Calculated properties

OSeZn₂ in I4̄2d, no. 122
functional: HSE06 with spin-orbit coupling where it matters, at 300 K
valence-band DOS effective mass m_d* from HSE06: 5.21 mₑ

FGaO in P4₁2₁2, no. 92
functional: HSE06 with spin-orbit coupling where it matters, at 300 K
valence-band DOS effective mass m_d* from HSE06: 3.89 mₑ

As₄CdIn₄Se in R3m, no. 160
functional: HSE06 with spin-orbit coupling where it matters, at 300 K
valence-band DOS effective mass m_d* from HSE06: 0.41 mₑ

Ba4Hf3TiO12 in P4/mmm, carriers: holes
functional: HSE06 with spin-orbit coupling where it matters, at 300 K
valence-band DOS effective mass m_d* from HSE06: 6.76 mₑ

sodium gallium phosphide NaGaP in C2/m, no. 12, carriers: holes
functional: HSE06 with spin-orbit coupling where it matters, at 300 K
valence-band DOS effective mass m_d* from HSE06: 1.19 mₑ

KBi5S8 in Cm
functional: HSE06 with spin-orbit coupling where it matters, at 300 K
valence-band DOS effective mass m_d* from HSE06: 1.68 mₑ

BeCdGe₂P₄ in I4̄, no. 82
functional: HSE06 with spin-orbit coupling where it matters, at 300 K
valence-band DOS effective mass m_d* from HSE06: 0.49 mₑ

AsLaO₃ in P2₁/m, no. 11, carriers: holes
functional: HSE06 with spin-orbit coupling where it matters, at 300 K
valence-band DOS effective mass m_d* from HSE06: 3.11 mₑ

AlAsSeZn in R3m, no. 160
functional: HSE06 with spin-orbit coupling where it matters, at 300 K
valence-band DOS effective mass m_d* from HSE06: 0.53 mₑ

CdGaNO in Pca2₁, no. 29, carriers: holes
functional: HSE06 with spin-orbit coupling where it matters, at 300 K
valence-band DOS effective mass m_d* from HSE06: 1.83 mₑ

Hg₅STe₄ in P3m1, no. 156
functional: HSE06 with spin-orbit coupling where it matters, at 300 K
valence-band DOS effective mass m_d* from HSE06: 0.35 mₑ

yttrium indium sulfide YInS₃ in P2₁/m, no. 11
functional: HSE06 with spin-orbit coupling where it matters, at 300 K
valence-band DOS effective mass m_d* from HSE06: 2.00 mₑ

GaGeO₃ in P3̄1m, no. 162, carriers: holes
functional: HSE06 with spin-orbit coupling where it matters, at 300 K
valence-band DOS effective mass m_d* from HSE06: 1.74 mₑ

Pb2ZrTiO6 in I4mm
functional: HSE06 with spin-orbit coupling where it matters, at 300 K
valence-band DOS effective mass m_d* from HSE06: 0.96 mₑ

magnesium scandium oxide MgSc₂O₄ in Cmce, no. 64
functional: HSE06 with spin-orbit coupling where it matters, at 300 K
valence-band DOS effective mass m_d* from HSE06: 3.80 mₑ

CuInSe₄Si in I4̄, no. 82
functional: HSE06 with spin-orbit coupling where it matters, at 300 K
valence-band DOS effective mass m_d* from HSE06: 0.57 mₑ

Al₅As₃Se₃ in Pmm2, no. 25, carriers: holes
functional: HSE06 with spin-orbit coupling where it matters, at 300 K
valence-band DOS effective mass m_d* from HSE06: 2.32 mₑ

AgIn₂PSe₂ in I4̄m2, no. 119, carriers: holes
functional: HSE06 with spin-orbit coupling where it matters, at 300 K
valence-band DOS effective mass m_d* from HSE06: 0.55 mₑ

chalcopyrite silver thioaluminate
functional: HSE06 with spin-orbit coupling where it matters, at 300 K
valence-band DOS effective mass m_d* from HSE06: 5.88 mₑ

C₄N₆ in Cmce, no. 64
functional: HSE06 with spin-orbit coupling where it matters, at 300 K
valence-band DOS effective mass m_d* from HSE06: 4.33 mₑ
n-type DOS effective mass m_d* at the HSE06 level: 3.17 mₑ

thallium mercury telluride Tl₂Hg₃Te₄ in C2/c, no. 15
functional: HSE06 with spin-orbit coupling where it matters, at 300 K
valence-band DOS effective mass m_d* from HSE06: 0.44 mₑ
n-type DOS effective mass m_d* at the HSE06 level: 0.18 mₑ

Cd4ZnS5 in R3m
functional: HSE06 with spin-orbit coupling where it matters, at 300 K
valence-band DOS effective mass m_d* from HSE06: 1.20 mₑ

InAlS3 in P61
functional: HSE06 with spin-orbit coupling where it matters, at 300 K
valence-band DOS effective mass m_d* from HSE06: 7.04 mₑ

In2S3 in R-3c
functional: HSE06 with spin-orbit coupling where it matters, at 300 K
valence-band DOS effective mass m_d* from HSE06: 3.10 mₑ

Zn3SbI2Cl in Pm
functional: HSE06
valence-band DOS effective mass m_d* from HSE06: 0.69 mₑ
n-type DOS effective mass m_d* at the HSE06 level: 0.25 mₑ
valence band complexity factor N_v*K* from HSE06: 3.0
m_h* in the lightest direction (HSE06): 0.13 mₑ
HSE06-calculated hole mass m_h along the highest-mass direction: 2.74 mₑ
min[E_VB1(k) − E_VB2(k)] for the top two valence bands near the VBM (HSE06): 0.87 eV

Cs₂PSe₅ in P1̄, no. 2
functional: HSE06 with spin-orbit coupling where it matters, at 300 K
valence-band DOS effective mass m_d* from HSE06: 3.89 mₑ
n-type DOS effective mass m_d* at the HSE06 level: 1.74 mₑ

2H-tungsten(IV) telluride, carriers: holes
functional: HSE06 with spin-orbit coupling where it matters, at 300 K
valence-band DOS effective mass m_d* from HSE06: 0.87 mₑ

chalcopyrite MgP₂Sn
functional: HSE06 with spin-orbit coupling where it matters, at 300 K
valence-band DOS effective mass m_d* from HSE06: 0.66 mₑ

Ga₄GeSb₂Te in I4̄2m, no. 121, carriers: holes
functional: HSE06 with spin-orbit coupling where it matters, at 300 K
valence-band DOS effective mass m_d* from HSE06: 0.27 mₑ

AsBeGeP in Cc, no. 9
functional: HSE06 with spin-orbit coupling where it matters, at 300 K
valence-band DOS effective mass m_d* from HSE06: 0.39 mₑ

α-gallium germanium telluride
functional: HSE06 with spin-orbit coupling where it matters, at 300 K
valence-band DOS effective mass m_d* from HSE06: 0.28 mₑ

AgFO in P1̄, no. 2
functional: HSE06 with spin-orbit coupling where it matters, at 300 K
remark: without spin-orbit coupling
valence-band DOS effective mass m_d* from HSE06: 3.13 mₑ